Simulation summary

With HSE06, we obtain for CdPb2Zn2Se5 (R3m) (on the lattice of CdHg2Zn2Se5) a theoretical band-gap energy of 1.45 eV.
Calculations on Sc$_4$MoAl$_3$ (I4/mmm) with PET-OMat-S (machine-learned potential) yield a V/N of 19.2 Å^3/atom.
Calculations on 33R-silicon carbide ((0001) plane strained biaxially by +3%) with DD-RSH-CAM (remark: doubtful: the result may have an error that comes from the set-up or the analysis) yield a theoretical band-gap energy of 3.87 eV. Experimentally, unstrained SiC (33R, R3m) has a band gap of 3.0 eV (4.2 K).
Calculations on Cd3HgTe4 (R3m) (+2.25% uniaxial strain along [1-100]) with PBEsol+D3(BJ) yield a strain energy of 1.906 meV per atom and a stress along the uniaxial loading direction (positive for tension) of 0.857 GPa.